Relaxed structures from a DFT study of these cases:
- bulk polar (Pca21) Hf0.5Zr0.5O2; ordered alloy, stress-free
- bulk rock-salt TiN; stress-free
- a shorted capacitor of polar (Pca21) Hf0.5Zr0.5O2 (001) between Ti-ended TiN(111) electrodes; 8 cation planes thick, ordered alloy, rock-salt TiN strained to fit the film, abrupt single-domain model

They can include metastable forms, forms that only their symmetry keeps from distorting, and reference structures, such as a clean host or a free molecule. Many lattices were held, and may come from another functional. Learned potentials proposed many of the starting structures, and made any amorphous part.

A periodic stack of film and electrode (24 Hf, 30 N, 97 O, 40 Ti and 24 Zr atoms), relaxed in r2SCAN+rVV10 with its third lattice vector free:
215
Lattice="5.2453 0 0 0.0046 15.1053 0 0.8766 -7.7133 30.0117" pbc="T T T"
Zr 2.608 12.45 0.146
O 0.824 1.486 0.637
O 3.475 5.811 0.614
O 3.383 10.659 0.586
O 0.854 6.459 0.701
O 0.713 11.407 0.688
O 3.502 0.748 0.843
O 1.425 14.04 0.936
O 4.107 3.382 1.03
O 1.486 3.836 1.004
O 4.096 8.355 1.042
O 4.237 13.525 1.147
O 1.415 8.846 1.215
O 2.411 12.269 2.188
Hf 0.181 2.343 2.418
Zr 2.802 4.778 2.391
Hf 0.331 12.467 2.44
Zr 2.859 -0.434 2.485
Hf 0.157 7.468 2.451
Zr 2.702 10.043 2.487
O 1.918 1.344 3.157
O 4.547 5.799 3.19
O 1.923 6.393 3.178
O 4.468 10.898 3.186
O 4.551 0.746 3.283
O 3.858 3.412 3.626
O 1.21 3.735 3.621
O 3.8 8.544 3.628
O 1.141 8.656 3.753
O 1.266 13.841 3.769
O 1.534 11.052 3.882
O 3.952 13.475 3.853
Zr 2.517 2.371 4.913
Hf 5.155 4.778 4.935
Zr 2.556 7.488 4.929
Hf 5.236 9.95 4.922
Hf 5.128 -0.281 5.043
Zr 2.494 12.495 5.081
O 3.432 5.793 5.694
O 3.397 0.747 5.77
O 0.775 1.402 5.758
O 0.808 6.397 5.77
O 3.513 10.9 5.806
O 0.845 11.406 6.115
O 4.128 3.428 6.196
O 1.491 3.768 6.186
O 4.173 8.503 6.213
O 1.553 8.803 6.244
O 1.46 -1.243 6.317
O 4.115 -1.59 6.379
Hf 0.22 2.461 7.488
Zr 2.828 4.822 7.451
Hf 0.236 7.518 7.455
Zr 2.838 9.902 7.495
Zr 2.846 -0.223 7.571
Hf 0.232 12.548 7.658
O 4.575 0.831 8.347
O 1.963 1.474 8.266
O 4.572 5.881 8.275
O 1.953 6.476 8.295
O 4.553 10.922 8.421
O 1.983 11.532 8.429
O 3.883 3.491 8.739
O 1.244 3.83 8.748
O 3.882 8.534 8.788
O 1.235 8.856 8.796
O 3.894 -1.534 8.902
O 1.272 -1.173 8.877
Zr 2.546 2.447 10.03
Hf 5.157 4.848 9.981
Zr 2.538 7.512 10.017
Zr 2.535 -2.561 10.144
Hf 5.122 -0.205 10.114
Hf 5.155 9.852 10.066
O 0.76 1.474 10.792
O 3.444 5.869 10.82
O 3.427 0.835 10.937
O 0.818 6.45 10.892
O 3.451 10.884 10.927
O 0.799 11.494 10.892
O 4.129 3.509 11.251
O 1.486 3.826 11.302
O 4.105 -1.544 11.433
O 1.454 -1.205 11.401
O 4.153 8.498 11.366
O 1.519 8.846 11.363
Hf 5.451 2.507 12.526
Zr 2.856 4.841 12.532
Hf 5.477 -2.586 12.618
Hf 5.532 7.521 12.591
Zr 2.894 9.86 12.628
Zr 2.818 -0.251 12.729
O 1.867 1.471 13.216
O 4.605 5.902 13.437
O 4.644 10.831 13.448
O 1.99 11.528 13.425
O 1.971 6.458 13.473
O 4.45 0.996 13.639
O 3.941 3.515 13.746
O 1.323 3.787 13.846
O 3.973 -1.696 13.928
O 1.176 -1.198 13.893
O 3.99 8.462 13.931
O 1.361 8.859 13.934
Zr 2.645 2.235 14.956
Hf 5.229 4.776 15.042
Zr 2.448 -2.449 15.151
Hf 4.861 -0.252 15.218
Zr 2.569 7.504 15.186
Hf 5.157 9.802 15.159
O 1.026 1.155 16.017
O 3.83 -3.954 16.096
O 1.187 -3.927 16.139
O 1.277 6.07 16.142
O 3.979 3.64 16.174
O 3.911 6.149 16.184
O 1.014 -1.452 16.387
O 1.362 3.543 16.392
O 3.794 1.174 16.509
O 1.267 8.637 16.461
O 3.928 8.658 16.461
O 3.751 -1.483 16.633
Zr 2.285 -0.05 17.254
Hf 5.185 2.512 17.447
Zr 2.629 4.859 17.44
Hf 5.246 7.25 17.411
Hf 5.126 -2.898 17.459
Zr 2.589 9.958 17.566
O 0.789 -4.521 18.707
O 3.444 -3.271 18.738
O 0.877 1.169 18.741
O 3.462 2.842 18.706
O 0.749 -1.694 18.918
O 3.348 -0.186 18.997
Ti 4.279 -4.733 20.05
Ti 1.733 2.848 20.026
Ti 4.253 4.351 19.998
Ti 1.608 5.908 20.017
Ti 1.649 -3.203 20.121
Ti 4.23 1.327 20.112
Ti 4.205 7.371 20.086
Ti 1.557 8.941 20.078
Ti 4.229 -1.699 20.158
Ti 1.586 -0.187 20.178
N 5.115 5.873 21.128
N 2.453 7.403 21.134
N 2.502 -4.712 21.218
N 5.127 -3.201 21.222
N 2.502 1.335 21.222
N 5.158 2.841 21.157
N 2.508 4.369 21.16
N 5.081 8.885 21.194
N 2.482 -1.687 21.265
N 5.095 -0.185 21.255
Ti 0.742 4.365 22.332
Ti 3.362 5.864 22.335
Ti 0.713 -4.702 22.408
Ti 3.374 -3.202 22.422
Ti 0.756 -1.69 22.443
Ti 3.388 -0.171 22.424
Ti 0.761 1.343 22.398
Ti 3.376 2.864 22.37
Ti 0.742 7.377 22.36
Ti 3.346 8.888 22.374
N 4.23 -4.712 23.642
N 4.252 1.34 23.629
N 1.638 2.851 23.603
N 4.257 4.364 23.581
N 1.613 5.872 23.593
N 4.225 7.381 23.606
N 1.603 8.895 23.619
N 1.618 -3.203 23.651
N 4.242 -1.691 23.659
N 1.62 -0.168 23.659
Ti 2.508 4.371 24.816
Ti 5.089 5.88 24.823
Ti 2.478 7.382 24.846
Ti 5.106 -6.218 24.852
Ti 2.485 -4.71 24.879
Ti 5.105 -3.204 24.903
Ti 2.496 -1.679 24.905
Ti 5.12 -0.181 24.906
Ti 2.514 1.328 24.878
Ti 5.118 2.841 24.853
N 3.402 2.859 26.011
N 0.779 4.363 25.994
N 3.359 5.863 26.01
N 5.95 7.385 26.045
N 3.33 -6.218 26.06
N 5.998 -4.697 26.067
N 3.382 -3.21 26.116
N 5.982 -1.679 26.095
N 3.369 -0.183 26.094
N 5.994 1.332 26.078
Ti 1.683 2.87 27.122
Ti 4.279 4.354 27.11
Ti 1.628 5.876 27.125
Ti 1.525 -6.211 27.194
Ti 4.281 -4.761 27.171
Ti 1.636 -3.174 27.156
Ti 4.261 -1.703 27.215
Ti 1.643 -0.169 27.229
Ti 4.202 1.355 27.21
Ti 4.147 7.374 27.174
O 5.216 2.903 28.25
O 2.57 4.395 28.289
O 5.031 -6.327 28.446
O 2.326 7.375 28.388
O 2.337 1.347 28.538
O 5.038 5.903 28.458
Hf 5.995 7.251 29.9
Zr 3.463 -5.386 29.976
Hf 6.05 -2.852 29.983
Zr 3.38 -0.232 29.982
Hf 6.023 2.04 29.967
